[r2SCAN+rVV10 shifted to the HSE06 gap] C12H5Cl5 (space group P-1): refractive index n (λ → ∞) = 1.85, high-frequency dielectric constant = 3.43, n at 589 nm = 1.91, optical birefringence (λ → ∞) = 0.352, birefringence value (Δn) at λ = 589 nm = 0.405, Abbe number = 20
[r2SCAN shifted to the HSE06 gap] orthorhombic NpLa3O8 (space group No. 63): refractive index n (λ → ∞) = 2.15, high-frequency dielectric constant = 4.63, n at 589 nm = 2.22, optical birefringence (λ → ∞) = 0.008, birefringence value (Δn) at λ = 589 nm = 0.012, Abbe number = 19
[r2SCAN shifted to the HSE06 gap] Bi3O4Br (space group Pnna): refractive index n (λ → ∞) = 2.25, high-frequency dielectric constant = 5.08, n at 589 nm = 2.35, optical birefringence (λ → ∞) = 0.033, birefringence value (Δn) at λ = 589 nm = 0.034, Abbe number = 18
[r2SCAN+rVV10 shifted to the HSE06 gap] orthorhombic ZrLa2Te5 (space group No. 62): refractive index n (λ → ∞) = 3.50, high-frequency dielectric constant = 12.3, n at 589 nm = 4.09, optical birefringence (λ → ∞) = 0.202, birefringence value (Δn) at λ = 589 nm = 0.526, energy at which direct absorption first reaches 1 per micrometre = 1.22 eV
[r2SCAN+rVV10 shifted to the HSE06 gap] monoclinic C6H4Cl2CuN2 (space group No. 14): refractive index n (λ → ∞) = 1.77, high-frequency dielectric constant = 3.14, n at 589 nm = 1.81, optical birefringence (λ → ∞) = 0.255, birefringence value (Δn) at λ = 589 nm = 0.272, Abbe number = 25
[r2SCAN shifted to the HSE06 gap] tetragonal ordered Hf0.75Zr0.25O2 (space group No. 121): refractive index n (λ → ∞) = 2.11, high-frequency dielectric constant = 4.47, n at 589 nm = 2.15, optical birefringence (λ → ∞) = 0.091, birefringence value (Δn) at λ = 589 nm = 0.097, Abbe number = 48
[r2SCAN shifted to the HSE06 gap] orthorhombic Zn3V2O18P4 (space group No. 42): refractive index n (λ → ∞) = 1.81, high-frequency dielectric constant = 3.26, n at 589 nm = 1.87, optical birefringence (λ → ∞) = 0.057, birefringence value (Δn) at λ = 589 nm = 0.098, Abbe number = 15
[r2SCAN+U shifted to the HSE06 gap] orthorhombic AlFeCa2O5 (space group No. 46): refractive index n (λ → ∞) = 1.90, high-frequency dielectric constant = 3.62, n at 589 nm = 1.95, optical birefringence (λ → ∞) = 0.104, birefringence value (Δn) at λ = 589 nm = 0.123, Abbe number = 24; vs experimental value: refractive index = 2.01 (brownmillerite)
[r2SCAN shifted to the HSE06 gap] Ba2ZnWO6 (space group Fm-3m): refractive index n (λ → ∞) = 2.13, high-frequency dielectric constant = 4.56, n at 589 nm = 2.19, Abbe number = 28, energy at which direct absorption first reaches 1 per micrometre = 4.76 eV, calculated onset energy in excess of the band gap Eg = 0.25 eV
[r2SCAN+rVV10 shifted to the HSE06 gap] C8H8CuN2O6 (space group P21/c): refractive index n (λ → ∞) = 1.58, high-frequency dielectric constant = 2.51, n at 589 nm = 1.60, optical birefringence (λ → ∞) = 0.125, birefringence value (Δn) at λ = 589 nm = 0.132, Abbe number = 65
[r2SCAN+rVV10 shifted to the HSE06 gap] triclinic C22H24N2O18 (space group No. 2): refractive index n (λ → ∞) = 1.73, high-frequency dielectric constant = 3.00, n at 589 nm = 1.78, optical birefringence (λ → ∞) = 0.294, birefringence value (Δn) at λ = 589 nm = 0.338, Abbe number = 21
[r2SCAN shifted to the HSE06 gap] Ag8TiSe6 (space group Pmn21): refractive index n (λ → ∞) = 3.08, high-frequency dielectric constant = 9.51, n at 589 nm = 4.10, optical birefringence (λ → ∞) = 0.036, birefringence value (Δn) at λ = 589 nm = 0.243, energy at which direct absorption first reaches 1 per micrometre = 1.46 eV